Task: estimate the r2SCAN+SOC result for lead replacing silver in AgIn (P6/mmm) (1 in 18).
Answer: density of states within about 0.4 eV of the Fermi level 0.323 states/eV per atom

Q: What does PET-OMat-S (machine-learned potential) give for a Hf2InN(11-20) slab (R3m) (4.8 Å film)?
A: The surface energy is 1.62 J/m2.

Task: estimate the MACE-MPA-0 (machine-learned potential) result for AgAu3Hg4S4 (P-1).
Answer: elastic Debye temperature 103.2 K

Q: What does MACE-MPA-0 (machine-learned potential) give for Ta4CoSi (I422) (remark: without LO-TO splitting)?
A: The top optical phonon is 375 cm-1.